Simulation summary

## ordered Sn$_{0.25}$Si$_{0.75}$ in Imm2, No. 44, uniaxial strain ε = +0.8% along [001]
DFT-PBEsol results
remark: doubtful: the gap is so narrow that the bands may be crossed or inverted
calculated band gap: 0.09 eV